DFT (PBE) run on Ag2Al5 in R-3m finished: density of states within about 0.4 eV of the Fermi level = 0.354 states/eV per atom
revPBE run on Hf2WTi2C5 in R3m, B substituting for C (site 1 of 5), 20% B finished: density of states within about 0.4 eV of the Fermi level = 0.313 states/eV per atom
DFT (PBEsol) run on V₃GeN in Cmcm, orthorhombic finished: density of states within about 0.4 eV of the Fermi level = 0.788 states/eV per atom
r2SCAN meta-GGA run on tantalum titanium silicide (TaTi₃Si₄) in Pmmm, orthorhombic, Nb_{Ti} defect (site 1 of 3), site fraction 1/12 finished: density of states within about 0.4 eV of the Fermi level = 0.548 states/eV per atom
DFT-LDA run on NbSiC₂ in P6₃mc, hexagonal, Sc_{Nb} defect, site fraction 1/8 finished: density of states within about 0.4 eV of the Fermi level = 0.346 states/eV per atom
DFT (PBE) run on MoTe2, sheet finished: density of states within about 0.4 eV of the Fermi level = 0.296 states/eV per atom
DFT (PBEsol) run on titanium platinum silicide (TiPtSi₂) in Pm, monoclinic, Au_{Pt} defect (site 2 of 4), site fraction 1/8 finished: density of states within about 0.4 eV of the Fermi level = 0.586 states/eV per atom
SCAN run on molybdenum iron cobalt boride (Mo₄FeCoB₄) in P4/m, tetragonal finished: density of states within about 0.4 eV of the Fermi level = 0.485 states/eV per atom, spin polarisation near the Fermi level = -6.63 %, largest spin moment on one atom = 2.220 μB
r2SCAN meta-GGA run on PbSi4CGe4 in Imm2, Sb substituting for Ge (site 1 of 4), 5% Sb finished: density of states within about 0.4 eV of the Fermi level = 0.158 states/eV per atom
DFT (PBEsol) run on PtSeTe in P3m1, trigonal, neutral Se_{Pt} defect, 27-atom host supercell finished: density of states within about 0.4 eV of the Fermi level = 0.340 states/eV per atom
DFT (PBEsol) run on Ga₆N₅P in P3m1, trigonal, Ge_{N} defect (site 2 of 5), site fraction 1/15 finished: density of states within about 0.4 eV of the Fermi level = 0.100 states/eV per atom
WC run on cubic NbC finished: density of states within about 0.4 eV of the Fermi level = 0.360 states/eV per atom
DFT (PBE) run on strontium hafnium ruthenium oxide (Sr₂HfRuO₆) in I4/m, tetragonal finished: density of states within about 0.4 eV of the Fermi level = 0.283 states/eV per atom, spin polarisation near the Fermi level = -70.65 %, largest spin moment on one atom = 1.399 μB
DFT (PBE) run on tantalum niobium silicide (Ta₂NbSi₆) in C222, orthorhombic finished: density of states within about 0.4 eV of the Fermi level = 0.308 states/eV per atom
DFT (PBE) run on Ti₄Si₃Ge in Pmmm, orthorhombic, Nb_{Ti} defect (site 1 of 2), 25% Nb doping finished: density of states within about 0.4 eV of the Fermi level = 0.597 states/eV per atom
DFT (PBEsol) run on hafnium zirconium titanium nitride (HfZrTiN₃) in P3m1, trigonal, Mo_{Ti} defect, 1-in-4 doping, with +3% equibiaxial strain parallel to (0001) finished: density of states within about 0.4 eV of the Fermi level = 0.362 states/eV per atom